DFT results

compound  space group  system  functional  remark  electron affinity [eV]
Ba2Al6O11  Pnnm, no. 58  (010)-oriented surface, 2 Al termination above O, from the bulk band edges  r²SCAN  -  1.75
Bi3NbO7  P-1, no. 2  (010)-oriented surface, Bi termination above Bi and O, from the bulk band edges  r²SCAN  -  1.48
Ba3Cu2O5  Immm, no. 71  (112)-oriented surface, half a layer of BaO termination above Cu, from the bulk band edges  r²SCAN  -  2.82
Heusler Fe2CrSi  -  (100)-oriented surface, CrSi termination above 2 Fe, from the bulk band edges  r²SCAN  -  3.41
Cd2ZnS3  Imm2, no. 44  (010)-oriented surface, CdS termination above ZnS, from the bulk band edges  r²SCAN  -  4.43
LuBiO4  C2/c, no. 15  (110)-oriented surface, O termination above Bi, from the bulk band edges  r²SCAN  -  5.34
CaNiCoF6  P42nm, no. 102  (001)-oriented surface, 2 F termination above Ni, from the bulk band edges  HSE06  -  1.94
C7H9Cl4Hg2NO  P-1  (-111) surface, ending in H over H and H, from the bulk band edges  r2SCAN+rVV10  -  3.64
Cu2CdSiSe2S2  C2, no. 5  (101)-oriented surface, Cu2CdSiSe2S2 termination above Cu2CdSiSe2S2, from the bulk band edges  r²SCAN  -  4.31
GeVTe6  C2/m, no. 12  (20-1)-oriented surface, Te termination above Te and Te, from the bulk band edges  HSE06  -  4.41
AgAs3O8  C2/m, no. 12  (001)-oriented surface, half a layer of Ag termination above O, from the bulk band edges  HSE06  -  4.54
beta-ZnP2O6  -  (100)-oriented surface, half a layer of O termination above O and 2 P, from the bulk band edges  r²SCAN  -  4.98
ordered Mg0.125Cd0.875Te  F-43m, no. 216  (100)-oriented surface, half a layer of Cd termination above 4 Te, from the bulk band edges  HSE06  -  3.86
double perovskite Sr2YTaO6  -  (010)-oriented surface, O termination above O and SrO, from the bulk band edges  r²SCAN  -  1.99
Sr2FeUO6  P21/c  (001) surface, ending in half a plane of Sr2O2 over 2 O, from the bulk band edges  r2SCAN+U  -  1.65
Hf7ZrO16  P1  (001) surface, ending in 2 O over 2 O, 2 Hf, 2 Hf, 2 O, 2 O, 2 O, 2 O and HfZr, from the bulk band edges  HSE06  -  2.88
Sr2Ca2P2O  I4/mmm, no. 139  (103)-oriented surface, half a layer of Sr2Ca termination above P, from the bulk band edges  HSE06  -  0.29
FeHfSbO6  P42nm, no. 102  (100)-oriented surface, 3 O termination above FeHfSb, from the bulk band edges  HSE06  -  5.61
Li8PbO6  R-3, no. 148  (2-1-13)-oriented surface, Li termination above Li, Li and 2 O, from the bulk band edges  HSE06  -  1.60
C14H18Cu2N2O14  P-1, no. 2  (01-1)-oriented surface, H (out of HO) termination above HO, 2 H, 2 H, O (out of HO) and H, from the bulk band edges  HSE06  -  3.39
CaCuF4  I4/mcm, no. 140  (100)-oriented surface, 2 F termination above CaCu, from the bulk band edges  r²SCAN  -  5.63
HoCuS2  Pnma  (001) surface, ending in Cu over half a plane of S and 2 Ho, from the bulk band edges  r²SCAN  4f levels left out  3.62
Co(BF4)F  C2/c, no. 15  (001)-oriented surface, half a layer of Co termination above F, from the bulk band edges  r2SCAN+U  -  4.20
Ca3NiMnO6  R-3c  (02-21) surface, ending in O over CaNiO (out of CaNiO2) and O, from the bulk band edges  r2SCAN+U  -  2.66
palmierite-type Ba3(PO4)2  -  (0001)-oriented surface, Ba termination above 3 O, from the bulk band edges  HSE06  -  -1.75
InF2  C2/c, no. 15  (100)-oriented surface, half a layer of In termination above F, from the bulk band edges  r²SCAN  -  3.64
TiV2O4  Fd-3m, no. 227  (311)-oriented surface, V termination above 4 O, from the bulk band edges  r2SCAN+U  -  2.29
Li3TiF6  C2/c, no. 15  (110)-oriented surface, F (out of 4 F) termination above Li, from the bulk band edges  r2SCAN+U  -  2.74
GaRhO3  R-3  (0001) surface, ending in Ga over 3 O, from the bulk band edges  HSE06  -  3.45
LaTa3O9  Pnma, no. 62  (001)-oriented surface, 2 Ta termination above O, from the bulk band edges  r²SCAN  -  2.64
C14H6K2O18Tb2  P-1, no. 2  (01-1)-oriented surface, H (out of HO) termination above half a layer of H, K, O, O (out of HO) and H, from the bulk band edges  r2SCAN+rVV10  4f levels left out  2.55
vacancy-ordered double perovskite Rb2PdBr6  -  (331)-oriented surface, 2 Br (out of RbBr3) termination above RbBr (out of RbBr3) and Pd, from the bulk band edges  HSE06  -  5.88